| formula | symmetry | theory | remark | bulk modulus B_0 [GPa] |
|---|---|---|---|---|
| Ti2N2O | Cmc21 | DFT-PBE | - | 101 |
| AuZn4Al5 | Cm | PET-OMat-S (machine-learned potential) | - | 68 |
| MnCo3 | Pm-3m | MEAM (force field) | - | 190 |
| CdMnSeTe | R-3m | PET-OMat-S (machine-learned potential) | doubtful: it relaxed to a cell whose proportions differ from the given one's by over 8% | 54 |